Calculated properties

HSE06+D3 run on 1T-vanadium dibromide, two-dimensional (2D) nanosheet, 1-layer (remark: not the ground state) finished: mean nearest-neighbor separation = 2.649 angstrom, thickness between the outermost atoms = 2.934 angstrom, length of lattice vector a = 3.820 angstrom
r2SCAN run on HfZrCuSi4 [Cmcm], (001) surface, 9.1 Å film finished: mean nearest-neighbor separation = 2.487 angstrom, height difference between the highest and lowest nuclei in the film = 7.550 angstrom, separation of the closest pair of atoms = 2.250 angstrom
r2SCAN run on CoGa₂Al₆(110) [Immm, #71], 13.5 Å thick layer finished: mean nearest-neighbor separation = 2.411 angstrom, height difference between the highest and lowest nuclei in the film = 11.55 angstrom, separation of the closest pair of atoms = 2.306 angstrom
PBEsol run on SmOs₂(101̄0) [P6₃/mmc, #194], 4.6 Å thick layer finished: mean nearest-neighbor separation = 2.657 angstrom, height difference between the highest and lowest nuclei in the film = 3.511 angstrom, separation of the closest pair of atoms = 2.337 angstrom
r2SCAN run on ordered Sr₀.₇Ca₀.₃(001) [P1̄, #2], 10.2 Å thick layer finished: mean nearest-neighbor separation = 4.123 angstrom, height difference between the highest and lowest nuclei in the film = 8.554 angstrom, separation of the closest pair of atoms = 4.055 angstrom
PBEsol run on Ba₂AgIn₂(010) [C2/m, #12], 5.2 Å thick layer finished: mean nearest-neighbor separation = 2.932 angstrom, height difference between the highest and lowest nuclei in the film = 3.758 angstrom, separation of the closest pair of atoms = 2.715 angstrom
r2SCAN run on ordered Ga₀.₆Al₀.₄As(100) [I4̄m2, #119], 4.0 Å thick layer finished: mean nearest-neighbor separation = 2.388 angstrom, height difference between the highest and lowest nuclei in the film = 2.951 angstrom, separation of the closest pair of atoms = 2.383 angstrom
r2SCAN run on nickel monogermanide(001) [P4/nmm, #129], 14.4 Å thick layer finished: mean nearest-neighbor separation = 2.346 angstrom, height difference between the highest and lowest nuclei in the film = 12.80 angstrom, separation of the closest pair of atoms = 2.313 angstrom
r2SCAN run on Sc₃Rh₂Pt(101) [P4/mmm, #123], 9.1 Å thick layer finished: mean nearest-neighbor separation = 2.660 angstrom, height difference between the highest and lowest nuclei in the film = 7.841 angstrom, separation of the closest pair of atoms = 2.565 angstrom
r2SCAN run on Mn₂ZnGa(110) [Fm3̄m, #225], 6.2 Å thick layer finished: mean nearest-neighbor separation = 2.638 angstrom, height difference between the highest and lowest nuclei in the film = 4.578 angstrom, separation of the closest pair of atoms = 2.633 angstrom
r2SCAN run on MgTiZn2 [Fm-3m], (110) surface, 6.7 Å film finished: mean nearest-neighbor separation = 2.699 angstrom, height difference between the highest and lowest nuclei in the film = 4.986 angstrom, separation of the closest pair of atoms = 2.646 angstrom
HSE06 run on cesium dibromoiodate(I) [R3̄m, #166], (112̄0) slab, 9.6 Å thick layer finished: mean nearest-neighbor separation = 2.967 angstrom, height difference between the highest and lowest nuclei in the film = 7.024 angstrom, separation of the closest pair of atoms = 2.698 angstrom